Calculated properties

1. CuNi2Ag3Al2 (Pmm2): HSEsol (remark: doubtful: it includes the strain energy of another functional's geometry) enthalpy of mixing ΔH_mix from the Pmm2 end members Cu₃Ag₃Al₂ and Ni₃Ag₃Al₂ -13.03 meV/atom